Pb<sub>4</sub>Ca<sub>2</sub>Te<sub>3</sub>Se<sub>3</sub> in Pmmn, #59, SL with (m, n) = (2, 2) by DFT (PBEsol) (remark: doubtful) → mean electron mass 0.19 electron masses
Tl2K2SeS in Pmc21, 1 + 1 superlattice by DFT (PBEsol) → mean electron mass 0.55 electron masses
TaFe2Ni2Zn in Imm2, 1 + 1 superlattice by r2SCAN meta-GGA → net moment 0.89 μB per atom
PtPdB in Pmn2<sub>1</sub>, #31, SL with (m, n) = (1, 1) by MACE-MPA-0 (machine-learned potential) (remark: doubtful: it relaxed to a cell whose proportions differ from the given one's by over 8%) → volume 13.3 Å³ per atom